ordered Sr0.5Ba0.5Br (R-3m, no. 166), lattice parameters set to SrCaBr2 values / r2SCAN+D3(BJ) / electronic DOS in a window of about ±0.2 eV centered on the Fermi energy 0.639 states/eV per atom / ⟨vF⟩ 3.585 10⁵ m/s
Mo2IrRh (P4/mmm) / optB88-vdW / electronic DOS in a window of about ±0.2 eV centered on the Fermi energy 0.566 states/eV per atom / ⟨vF⟩ 6.609 10⁵ m/s